First-principles data

When a Si dangling bond (backed by three Si, a centre of the Pb family) near the interface of Si4O5N2 layer on Si(001) (0.9 Å into the Si from interface 1, total charge 0, reaction: Si• + HF → Si-F + H) is calculated with RPBE (remark: one path at one site in one model; a route with other bond changes is lower; the released atom ends up bonded, not free; not checked against measurements), the forward barrier is 0.49 eV and the reverse barrier is 1.15 eV.
We ran HISS on a regular Hf-O bond near the interface of amorphous HfO2 on amorphous InGa3Zn2O8 (3.0 Å into the amorphous HfO2 from interface 1, total charge 0, reaction: Hf-O + H2 → Hf-H + H-O) (remark: one path at one site in one model; the reactants have a lower arrangement; not checked against measurements) and found that its forward barrier is 0.44 eV.
We ran r2SCAN+rVV10 on a Ge dangling bond back-bonded to three Ge atoms near the Al2O3/Ge(001) interface (0.7 Å into the Ge from interface 1, the upper (001) face of Ge against Al2O3, total charge 0, reaction: among the atoms of Ge• + HF, a step that breaks Ge-Ge and O-H and forms Ge-H and Ge-O) (remark: one path at one site in one model; a more direct path may be much lower; not checked against measurements) and found that its forward barrier is 1.70 eV.
When a Si dangling bond with two C back-bonds and one N back-bond near the nitridated SiO2/4H-SiC(11-20) interface (0.6 Å into the 4H-SiC from interface 1, total charge 0, reaction: Si• + HF → Si-F + H) is calculated with HSE06 (remark: one path at one site in one model; not checked against measurements), the forward barrier is 0.84 eV.
When non-defect Hf-O bond near the interface of a-SiO2 covered by a-HfO2 (2.1 Å into the amorphous HfO2 from interface 1, total charge 0, reaction: among the atoms of Hf-O + H2O, a step that breaks Hf-O, Hf-O, Hf-O and O-H and forms Hf-O, Hf-O, Hf-O, Hf-O, Hf-O and O-H) is calculated with RPBE (remark: one path at one site in one model; a more direct path may be much lower; not checked against measurements), the forward barrier is 2.00 eV and the reverse barrier is 0.42 eV.
When near-interface oxygen vacancy in a-SiO2/a-InGaZnO4, structural model 2 (5.4 Å into the amorphous SiO2 from interface 1, total charge 0, reaction: Si-Si + H2O → Si-OH + H-Si) is calculated with r2SCAN (remark: one path at one site in one model; may include a change elsewhere in the stack; not checked against measurements), the forward barrier is 2.42 eV, the reverse barrier is 2.47 eV and the reaction energy (final less initial state) is -0.05 eV.
When a Si dangling bond (backed by three Si, a centre of the Pb family) near the interface of SiO2 on Si0.75Ge0.25(110) strained to Si (0.7 Å into the Si0.75Ge0.25 from interface 2, total charge +1, reaction: Si-H + H on an anion → bare Si + H2) is calculated with HISS (remark: one path at one site in one model; the H2 is bound to the site; an end point may not be fully relaxed; the same calculation in HSE06 missed its lab check), the forward barrier is 0.63 eV, the reverse barrier is 0.15 eV and the reaction energy (final less initial state) is 0.47 eV.
We ran HISS on a threefold-coordinated Ga atom with one dangling bond and three N neighbours, near the interface between Al2O3 and Al0.25Ga0.75N(0001) (0.9 Å into the Al0.25Ga0.75N from interface 1, the Ga face, (0001), of Al0.25Ga0.75N against Al2O3, total charge 0, reaction: Ga• + HCl → Ga-Cl + H) (remark: one path at one site in one model; not checked against measurements) and found that its forward barrier is 0.06 eV, its reverse barrier is 0.62 eV and its reaction energy (final less initial state) is -0.55 eV.
When a Si dangling bond back-bonded to three C atoms near the Al2O3/4H-SiC(0001) interface (0.9 Å into the 4H-SiC from interface 1, the Si face, (0001), of 4H-SiC against Al2O3, total charge +1, reaction: among the atoms of Si-H + H in a bond of the channel, a step that breaks C-H, Si-H and Al-O and forms O-H) is calculated with HISS (remark: one path at one site in one model; a more direct path may be much lower; an end point may not be fully relaxed; more than one step, with one saddle converged; not checked against measurements), the forward barrier is 0.16 eV.
We ran r2SCAN on a Si dangling bond back-bonded to three Si atoms near the SiO2/Si(001) interface (0.7 Å into the Si from interface 2, total charge +1, reaction: Si-H + H in a bond of the channel → bare Si + H2) (remark: one path at one site in one model; the reactants have a lower arrangement; the same calculation in HSE06 missed its lab check) and found that its forward barrier is 0.64 eV and its reaction energy (final less initial state) is 0.27 eV.
We ran RPBE on a (Si2Ga)≡N• dangling bond near the Si3N4/polar Al0.25Ga0.75N interfaces (1.1 Å into the amorphous Si3N4 from interface 1, the metal face, (0001), of Al0.25Ga0.75N against Si3N4, total charge 0, reaction: N• + H2 → N-H + H) (remark: one path at one site in one model; the released atom ends up bonded, not free; more than one step, with one saddle converged; not checked against measurements) and found that its forward barrier is 0.20 eV and its reverse barrier is 1.85 eV.
When non-defect Zn-O bond near the interface of a-InGa3Zn2O8 covered by a-Al2O3 (1.6 Å into the amorphous InGa3Zn2O8 from interface 1, total charge 0, reaction: Zn-O + H2O → Zn-OH + H-O) is calculated with r2SCAN+rVV10 (remark: one path at one site in one model; the bonds that change differ from those named; not checked against measurements), the forward barrier is 0.80 eV, the reverse barrier is 0.50 eV and the reaction energy (final less initial state) is 0.30 eV.
When threefold-coordinated Si atom bonded to two Si and one O, close to the Al2O3/Si(001) interface (0.6 Å into the Si from interface 2, the lower (001) face of Si against Al2O3, total charge 0, reaction: Si-H → bare Si + H in a nearby bond) is calculated with HSE06 (remark: one path at one site in one model; this method missed its lab check), the forward barrier is 2.71 eV, the reverse barrier is 0.62 eV and the reaction energy (final less initial state) is 2.08 eV.
We ran HSE06 on an In dangling bond (backed by two P and one O) near the interface of Al2O3 on In-terminated InP(001) (0.5 Å into the InP from interface 1, the upper cation-terminated (001) face of InP against Al2O3, total charge +1, reaction: In-H + H in a bond of the channel → bare In + H2) (remark: one path at one site in one model; the bonds that change differ from those named; an end point may not be fully relaxed; not checked against measurements) and found that its forward barrier is 1.32 eV, its reverse barrier is 1.18 eV and its reaction energy (final less initial state) is 0.14 eV.
When a Ge dangling bond back-bonded to three Ge atoms near the GeO2/Ge(001) interface (1.5 Å into the Ge from interface 2, total charge 0, reaction: Ge• + HF → Ge-F + H) is calculated with HISS (remark: one path at one site in one model; the released atom ends up bonded, not free; more than one step, with one saddle converged; the reactants have a lower arrangement; not checked against measurements), the forward barrier is 1.21 eV.
When V_O near the orthorhombic Hf0.5Zr0.5O2(100)/amorphous SiO2 interface (5.0 Å into the amorphous SiO2 from interface 1, total charge +1, reaction: Si-H-Si → Si-Si + H on a nearby anion) is calculated with HSE06 (remark: one path at one site in one model; not checked against measurements), the forward barrier is 1.49 eV.